DFT results

Compound	Symmetry	System	lab value	Functional	Result
cubic potassium hexafluorosilicate	Fm-3m	-	density = 2.66 g/cm³ (cubic)	r²SCAN	crystallographic density Dx 2.82 g/cm3; energy relative to the most stable decomposition products -73 meV/atom; atomization energy per atom 4.69 eV per atom
Rb2CdHfO4	P2/m	-	-	r²SCAN	crystallographic density Dx 6.90 g/cm3; energy relative to the most stable decomposition products 67 meV/atom; atomization energy per atom 4.81 eV per atom
beta-PbO	Pbcm	-	density = 9640 kg/m³ (yellow, 298 K), cohesive energy = 3.4134 eV per atom (yellow, 0 K)	r²SCAN+rVV10	crystallographic density Dx 9.64 g/cm3; energy relative to the most stable decomposition products -193 meV/atom; atomization energy per atom 4.24 eV per atom
ThRhBC	P4/nmm	-	-	r²SCAN	crystallographic density Dx 10.45 g/cm3; atomization energy per atom 7.04 eV per atom; DOS at the Fermi level 0.231 per eV per atom
NaZn3AlS5	Cmc21	-	-	r²SCAN+rVV10	crystallographic density Dx 3.26 g/cm3; energy relative to the most stable decomposition products 29 meV/atom; atomization energy per atom 3.64 eV per atom
Pd5B	Cmcm	-	-	r²SCAN	crystallographic density Dx 11.09 g/cm3; atomization energy per atom 4.62 eV per atom; DOS at the Fermi level 0.528 per eV per atom
Li4CaCdO4	P2/m	-	-	r²SCAN	crystallographic density Dx 3.97 g/cm3; energy relative to the most stable decomposition products 14 meV/atom; atomization energy per atom 4.16 eV per atom
LiInSe2	R-3m	-	LiInSe2 (orthorhombic, Pna21): density = 4.47 g/cm³	r²SCAN	crystallographic density Dx 5.35 g/cm3; energy relative to the most stable decomposition products 65 meV/atom; atomization energy per atom 3.24 eV per atom
CaWO4	I41/a	-	density = 6.1 g/cm³ (scheelite, specific gravity)	r²SCAN	crystallographic density Dx 6.14 g/cm3; energy relative to the most stable decomposition products -135 meV/atom; atomization energy per atom 6.44 eV per atom
RbInO	C2/m	-	-	optB86b-vdW	crystallographic density Dx 4.86 g/cm3; energy relative to the most stable decomposition products -3 meV/atom
RbNi3Sn5	P6/mmm	-	-	GGA-PBE	crystallographic density Dx 6.08 g/cm3; energy relative to the most stable decomposition products 23 meV/atom; atomization energy per atom 3.64 eV per atom; DOS at the Fermi level 0.63 per eV per atom
RaTaAsO5	Pnma	-	-	r²SCAN	crystallographic density Dx 7.00 g/cm3; energy relative to the most stable decomposition products 69 meV/atom; atomization energy per atom 5.91 eV per atom
Cs2Pd3Hg4Pb	R-3m	spin-restricted	-	r²SCAN	crystallographic density Dx 8.97 g/cm3; atomization energy per atom 2.11 eV per atom; DOS at the Fermi level 0.55 per eV per atom
Ca3IrO	Pm-3m	-	-	r²SCAN	crystallographic density Dx 5.53 g/cm3; energy relative to the most stable decomposition products 159 meV/atom; atomization energy per atom 4.58 eV per atom; DOS at the Fermi level 0.41 per eV per atom
LuNbN2	P63/mmc	-	-	GGA-PBE	crystallographic density Dx 10.43 g/cm3; atomization energy per atom 6.92 eV per atom
MgSc2O4	Fd-3m	-	-	r²SCAN	crystallographic density Dx 3.54 g/cm3; atomization energy per atom 6.58 eV per atom